Computed values

compound & space group & case & theory & electron work function [eV] \\
\hline
CoPtNi2 & P4mm & (110) surface, 7.4 Å film & DFT (PBEsol) & 5.18 \\
SrScSn & P4/nmm & (100) surface, 7.2 Å film & DFT (PBEsol) & 3.24 \\